Calculated properties

crystal  symmetry  system  functional  remark  result
Ag12 Sb1 Sn3  Pmm2  -  DFT (PBE)  -  V/N 19.5 A^3/atom
Cd1 Fe1 Te2  P4̄m2  -  MACE-MPA-0 (machine-learned potential)  -  θD^el 167.4 K
KFeSe2  C2/c  +0.75% biaxial strain in the (001) plane  SevenNet-0 (machine-learned potential)  -  V/N 28.8 A^3/atom
Ba1 O6 Pb1 Ti2  Pm  -  MACE-MPA-0 (machine-learned potential)  -  V/N 13.3 A^3/atom
Pd1 Pt1 S4  P2/m  -  DFT-LDA  -  D(E) averaged from about 0.2 eV below to about 0.2 eV above EF 0.232 states/eV per atom
HfWTi2O8  Cm  +1.5% uniaxial strain along [010]  DFT (PBEsol)  -  V/N 12.8 A^3/atom
Bi1 S2 Sb1  P3m1  -  LAK  doubtful: it includes the strain energy of another functional's geometry  heat of formation -0.18 eV atom⁻¹
Mo1 Ti1  Cmmm  -  rSCAN  -  V/N 15.8 A^3/atom